- Rh-Pt-Al compound RhPt₄Al₅ (#123): r2SCAN mass density 11.92 g/cm3, mean nearest-neighbor separation 2.636 Å, a 3.020 Å, unit-cell parameter c 15.55 Å, average of the 8 shortest interatomic distances from the Pt site 2.652 Å
- GeS (Pmn21): rVV10 mass density 3.921 g/cm3, mean nearest-neighbor separation 2.524 Å, a 3.862 Å, b-axis length 4.067 Å, unit-cell parameter c 5.647 Å, average of the 3 shortest interatomic distances from the S site 2.559 Å [experiment: GeS (amorphous): density = 3.31 g/cm³]
- ordered ZrMoAl₀.₇₅Ga₀.₂₅ (#38): PBEsol mass density 7.036 g/cm3, mean nearest-neighbor separation 2.715 Å, a 5.363 Å, b-axis length 5.364 Å, unit-cell parameter c 14.76 Å, average of the 8 shortest interatomic distances from the Mo site 2.696 Å
- Sc₃SbS₃ (#8): r2SCAN mass density 2.618 g/cm3, mean nearest-neighbor separation 2.459 Å, a 14.27 Å, b-axis length 4.275 Å, unit-cell parameter c 7.467 Å, conventional unit-cell parameter β 100.6 degrees
- platinum silver antimonide Pt₆AgSb (#225): r2SCAN mass density 18.09 g/cm3, mean nearest-neighbor separation 2.832 Å, a 8.011 Å, average of the 12 shortest interatomic distances from the Ag site 2.832 Å
- calcium yttrium ruthenium silicide CaYRu₂Si₂ (#99): r2SCAN mass density 5.495 g/cm3, mean nearest-neighbor separation 2.601 Å, a 4.238 Å, unit-cell parameter c 6.515 Å, average of the 10 shortest interatomic distances from the Ca site 3.115 Å
- Ta-Ni-Ir compound Ta₄Ni₅Ir₃ (#12): r2SCAN mass density 15.94 g/cm3, mean nearest-neighbor separation 2.634 Å, a 7.667 Å, b-axis length 7.539 Å, unit-cell parameter c 6.056 Å, conventional unit-cell parameter β 108.5 degrees
- LaAg3Si2 (Cmmm): r2SCAN mass density 7.406 g/cm3, mean nearest-neighbor separation 2.776 Å, unit-cell parameter c 4.390 Å, average of the 8 shortest interatomic distances from the Si site 2.723 Å
- Sn₄PbMgSeS₅ (#6): PBEsol mass density 5.529 g/cm3, mean nearest-neighbor separation 2.764 Å, a 7.110 Å, b-axis length 4.050 Å, unit-cell parameter c 9.864 Å, conventional unit-cell parameter β 90.47 degrees
- magnesium cadmium oxide MgCd₂O₃ (#71): PBEsol mass density 6.904 g/cm3, mean nearest-neighbor separation 2.222 Å, a 3.190 Å, b-axis length 4.595 Å, unit-cell parameter c 9.749 Å, average of the 6 shortest interatomic distances from the Cd site 2.332 Å
- mercury gallium lead chloride HgGa₂PbCl₄ (#12): r2SCAN mass density 5.087 g/cm3, mean nearest-neighbor separation 2.888 Å, a 13.05 Å, b-axis length 4.251 Å, unit-cell parameter c 8.794 Å, conventional unit-cell parameter β 112.8 degrees
- As₂SeSBr₂ (#6): HSE06+D3 mass density 4.366 g/cm3, mean nearest-neighbor separation 2.498 Å, mean Se–neighbor distance (3 nearest neighbors) 2.548 Å, mean S–neighbor distance (3 nearest neighbors) 2.436 Å
- ordered In₀.₆Al₀.₄N (#44): r2SCAN mass density 5.852 g/cm3, mean nearest-neighbor separation 1.974 Å, a 3.330 Å, b-axis length 16.75 Å, unit-cell parameter c 4.768 Å, average of the 4 shortest interatomic distances from the N site 2.058 Å
- Ru-Ir compound RuIr₇ (#225): r2SCAN mass density 21.29 g/cm3, mean nearest-neighbor separation 2.712 Å, a 7.671 Å, average of the 12 shortest interatomic distances from the Ir site 2.712 Å
- Ca-Pd-Bi compound CaPdBi (#216): r2SCAN mass density 7.645 g/cm3, mean nearest-neighbor separation 2.927 Å, a 6.760 Å, average of the 4 shortest interatomic distances from the Ca site 2.927 Å
- lithium niobium oxide LiNb₃O₈ (#15): r2SCAN mass density 4.981 g/cm3, mean nearest-neighbor separation 1.897 Å, a 9.471 Å, b-axis length 11.60 Å, unit-cell parameter c 5.021 Å, conventional unit-cell parameter β 90.96 degrees
- InPSnS (#160): r2SCAN mass density 4.714 g/cm3, mean nearest-neighbor separation 2.609 Å, a 4.594 Å, unit-cell parameter c 17.14 Å, average of the 4 shortest interatomic distances from the P site 2.680 Å
- Nb2Mn3Si (R-3m): r2SCAN mass density 7.695 g/cm3, mean nearest-neighbor separation 2.571 Å, a 4.881 Å, unit-cell parameter c 11.88 Å, average of the 6 shortest interatomic distances from the Si site 2.431 Å
- sphalerite ZnSe, ε_biax = +1% in the (110) plane: r2SCAN mass density 5.208 g/cm3, mean nearest-neighbor separation 2.459 Å, d_min(Se–first shell) 2.459 Å, maximum distance from Se to its first-shell neighbors 2.468 Å, strain perpendicular to the (110) plane -0.725 % [experiment: unstrained ZnSe (zincblende, F-43m): density = 5.262 g/cm³]
- GaScZnS₃Te (#1): r2SCAN mass density 3.752 g/cm3, mean nearest-neighbor separation 2.363 Å, a 5.704 Å, b-axis length 5.972 Å, unit-cell parameter c 6.542 Å, mean S–neighbor distance (3 nearest neighbors) 2.367 Å
- GaAsO₄ (#141): r2SCAN mass density 5.579 g/cm3, mean nearest-neighbor separation 1.733 Å, a 6.313 Å, unit-cell parameter c 6.233 Å, average of the 8 shortest interatomic distances from the Ga site 2.145 Å [experiment: GaAsO4 (hexagonal, P3121): density = 4.2 g/cm³]
- AuGeTaO₅ (#15): r2SCAN mass density 7.988 g/cm3, mean nearest-neighbor separation 1.862 Å, a 7.360 Å, b-axis length 8.814 Å, unit-cell parameter c 7.690 Å, conventional unit-cell parameter β 117.8 degrees
- EuLaZn3In (P3m1): PBEsol mass density 7.240 g/cm3, mean nearest-neighbor separation 2.852 Å, a 4.653 Å, unit-cell parameter c 7.361 Å, average of the 14 shortest interatomic distances from the Eu site 3.339 Å
- Ta-W-Ru compound TaW₄Ru (#35): r2SCAN mass density 17.78 g/cm3, mean nearest-neighbor separation 2.695 Å, a 3.175 Å, b-axis length 4.507 Å, unit-cell parameter c 13.28 Å, average of the 8 shortest interatomic distances from the Ru site 2.713 Å